With DFT (PBEsol), we obtain for TiCo4Pt (space group F-43m) an elastic stiffness coefficient c44 of 93.56 GPa, a maximum atom-resolved spin moment of 1.476 Bohr magnetons, a VRH Poisson's ratio of 0.328, a longitudinal wave speed cL in a polycrystal of 5.593 km s⁻¹, a transverse wave speed cT in a polycrystalline solid of 2.832 km s⁻¹ and a Debye characteristic temperature from elastic data of 413.8 K. Calculations on tetragonal Nb2WTaSi4As4 (space group I4mm) with PET-OMat-S (machine-learned potential) yield an elastic stiffness coefficient c44 of 93.63 GPa, a VRH Poisson's ratio of 0.243, a longitudinal wave speed cL in a polycrystal of 5.896 km s⁻¹, a transverse wave speed cT in a polycrystalline solid of 3.435 km s⁻¹ and a Debye characteristic temperature from elastic data of 448.8 K.